Formula	Symmetry	Theory	Hole effective mass mh* harmonically averaged over directions [mₑ]
barium strontium zinc bromide (Ba3SrZn3Br14)	P31m	r2SCAN	1.348